Calculated properties

1. trigonal tellurium(0001) surface, thickness t = 15.9 Å: PET-OMat-S (machine-learned potential) γ_surf 0.37 J m⁻²
2. stannite HgCu2GeS4 (space group I-42m, no. 121), Ga_Hg defect, 1-in-4 replacement: PBEsol theoretical energy gap between occupied and unoccupied states 0.000 eV